Mg2C3 [C2/m] | r²SCAN | average nearest-neighbor distance around Mg (CN = 6): 2.349 Å